Computed values

[r2SCAN (VASP)] cubic Ag (elemental silver) (Fm3̄m), Si substituting for Ag at the (111) coherent twin boundary (remark: not checked against measurements): segregation energy at the site closest to the fault plane (negative = bound) = -0.026 eV